First-principles data

At the r2SCAN level, FeMn8Ge7N16 in P2, no. 3 shows a calculated VBM–CBM gap of 0.00 eV.

At the r2SCAN level, Ge24Se5 in Imm2, no. 44 shows a V/N of 25.9 Å^3/atom.

According to PBEsol, the (112) surface plane of Rh2Te (rhodium telluride) in Pnma, no. 62 has a γ_surf of 1.15 J m⁻².

At the HSE06 level, ZrSe2S in P21/m, no. 11 shows a calculated VBM–CBM gap of 0.94 eV.